Simulation summary

Q: What does r²SCAN+rVV10 give for the etch step (*Ge)(*GeF)GeF2 + HF(g) → (*Ge)GeF3 + *GeHF (HF breaking the Ge-Ge chain bond; once the site has reacted with 1 F2) on F-terminated Ge(110) (one F per surface Ge atom) (1.36 nm² supercell)?
A: The change in outward dipole moment per cell from the initial surface to the transition state is 0.24 e Å, the Hirshfeld partial charge on the reacting fluorine in the transition state is -0.06 e, the Hirshfeld partial charge on the reacting hydrogen in the transition state is 0.12 e and the out-of-plane dipole change per cell with the reaction products still adsorbed (relative to the surface before reaction, positive outwards) is 0.11 e Å.

Task: estimate the r²SCAN+rVV10 result for the reaction Mg-O-H* + SiH3(NiPr2) → Mg-O-SiH3* + HNiPr2 (next cycle's ligand exchange; following O-H* + MgCp2 → O-Mg(C5H5)* + CpH and then O-Mg(C5H5)* + H2O → O-Mg(OH)* + CpH; the grafted Mg is bonded to two O and one OH of the surface) on (101) surface of α-cristobalite SiO2 with 4.9 Q³ silanols per nm² (1.63 nm² surface cell) (remark: the reference surface relaxed to a lower form; the starting fragment isn't quite the equation's; the surface rearranged as it relaxed).
Answer: μ_after − μ_before for the surface in this step (per cell, outward component, without any gaseous product) -0.18 e Å

Q: What does r²SCAN+rVV10 give for the etch step (*Si)3Si(OH) + HF(g) + HF(g) → (*Si)3SiF + HF(g) + H2O(g) (HF replacing OH, with a second HF as the proton's relay) on OH-terminated Si(111) (one OH per top-layer Si) (1.15 nm² supercell)?
A: The change in outward dipole moment per cell from the initial surface to the transition state is -0.19 e Å, the Hirshfeld partial charge on the reacting silicon in the transition state is 0.18 e, the Hirshfeld partial charge on the reacting oxygen in the transition state is -0.15 e and the outward dipole difference per cell, μ_final − μ_initial, between the surfaces after and before the step, with any gaseous product desorbed is -0.13 e Å.